PBE run on Nb6AsP5 [C2], +1% uniaxial strain along [100] finished: elastic strain energy = 1.735 meV/atom, uniaxial stress (tension positive) = 3.509 GPa
MACE-MPA-0 (machine-learned potential) run on cadmium metastannate [C2/m], -1% biaxial strain in the (001) plane finished: elastic strain energy = 1.253 meV/atom, average in-plane stress (tensile positive) = -1.336 GPa
SevenNet-0 (machine-learned potential) run on molybdenum mononitride [P63/mmc], +1.6% uniaxial strain along [11-20], other dimensions held finished: elastic strain energy = 3.368 meV/atom, uniaxial stress (tension positive) = 6.725 GPa
PET-OMAD-S (machine-learned potential) run on HfZr2N3 [Cmcm], -3% biaxial strain in the (001) plane finished: elastic strain energy = 45.20 meV/atom, average in-plane stress (tensile positive) = -22.19 GPa
PET-OMat-S (machine-learned potential) run on AuCu3-type ScIn3 [Pm-3m], -1.5% biaxial strain in the (111) plane, other dimensions held finished: elastic strain energy = 4.201 meV/atom, average in-plane stress (tensile positive) = -1.995 GPa
PBEsol run on pyrite-type CdS2, +2% uniaxial strain along [111] finished: elastic strain energy = 1.681 meV/atom, uniaxial stress (tension positive) = 1.403 GPa
PBE run on Na2AgBi3S6 [C2/m], +1% biaxial strain in the (001) plane finished: elastic strain energy = 1.189 meV/atom, average in-plane stress (tensile positive) = 0.760 GPa
PBE run on SrPbTi2O6 [P4/mmm], +2% biaxial strain in the (001) plane, other dimensions held finished: elastic strain energy = 11.66 meV/atom, average in-plane stress (tensile positive) = 7.190 GPa